First-principles data

Within vdW-DF3-opt1, Ba2PtCu (R3m) is found to have an electronic DOS in a window of about ±0.4 eV centered on the Fermi energy of 0.736 states/eV per atom.

Neutral antisite Sn on the Ti sublattice (SnTi) (site 2 of 2) in S8Se2Sn3Ti2 (P3m1, trigonal) (supercell size: 45 atoms) was studied in HSE06+D3(BJ) (remark: doubtful), where its theoretical largest spacing between adjacent energy levels near the Fermi level equals 0.319 eV and its theoretical HOMO-LUMO gap equals 0.319 eV.

a B19 MoRh(001) slab (14.3 Å thick layer) was studied in HISS, where its electronic DOS in a window of about ±0.2 eV centered on the Fermi energy equals 0.635 states/eV per atom.

Br substituting for Se (site 3 of 7) in Ga5Al3TeSe7 (P3m1) (1 in 21) was studied in rev-vdW-DF2 (remark: doubtful), where its net spin magnetic moment per cell equals 0.303 μ_B and its largest atomic spin magnetic moment equals 0.013 μ_B.

Within HSE06+D3(BJ), In3Ga3S2Se4 (P3m1) is found to have a theoretical largest spacing between adjacent energy levels near the Fermi level of 1.312 eV and a theoretical HOMO-LUMO gap of 1.312 eV.

CoS4V2 (C2/m, monoclinic) was studied in LDA+SOC, where its electronic DOS in a window of about ±0.4 eV centered on the Fermi energy equals 0.643 states/eV per atom.

Within DFT-HSE06, the (11-20) surface of Pb2CdTe3 (P-3m1) (11.1 Å film) is found to have a theoretical smallest direct gap of 1.290 eV.

The (11-20) surface of SrAuAs (P-6m2) (8.9 Å film) was studied in DFT-PBEsol, where its surface energy equals 0.9 J m⁻².

A neutral O vacancy defect (VO) (site 5 of 5) in O5Sc2Zn2 (R3m, rhombohedral) (supercell size: 36 atoms) was studied in DFT-r2SCAN, where its mean outward relaxation of the nearest neighbours around the defect equals -0.057 Å and its largest displacement magnitude among host-lattice atoms equals 0.452 Å.

Within optB88-vdW, Rh3PtGa2 (P2/m) is found to have an electronic DOS in a window of about ±0.4 eV centered on the Fermi energy of 0.707 states/eV per atom.

Within DFT-HSE06, a Pb substitutional on Si (PbSi) (site 1 of 2) in beta-FeSi2 (1 in every 16 substituted) is found to have a theoretical largest spacing between adjacent energy levels near the Fermi level of 1.198 eV and a theoretical HOMO-LUMO gap of 1.198 eV. In the lab, undoped FeSi2 (β, Cmce) shows a band gap of 0.85 eV (direct, approximate).

A neutral Fe interstitial in FeCuO3 (R-3) (40-atom cell) was studied in r²SCAN+rVV10 (remark: not the ground state), where its net spin magnetic moment per cell equals 26 μ_B and its largest atomic spin magnetic moment equals 3.798 μ_B.

Within LAK, a neutral N-on-Al antisite in AlBN2 (P3m1) (36-atom cell, from the pure elements) (remark: doubtful: it includes the strain energy of another functional's geometry) is found to have a defect formation energy of 7.2 eV.

Within GW (G0W0 from r²SCAN), C7GeSiSn (Cm, monoclinic) is found to have a theoretical E_gap of 0.8 eV.

Within rev-vdW-DF2, a neutral Sn vacancy defect (VSn) in PtSe4Sn (P-3m1, trigonal) (supercell size: 24 atoms) is found to have an electronic DOS in a window of about ±0.4 eV centered on the Fermi energy of 0.327 states/eV per atom.

an ordered In0.8Ga0.2Te0.6Se0.4(11-20) slab (R-3m, rhombohedral) (8.4 Å thick layer) was studied in DFT-HSE06, where its electronic DOS in a window of about ±0.2 eV centered on the Fermi energy equals 0.214 states/eV per atom.